Simulation summary

[mBEEF] AuAgIn, (001)-oriented film, t ≈ 9 Å, outermost Au atoms replaced with Ni: workfunction = 4.47 eV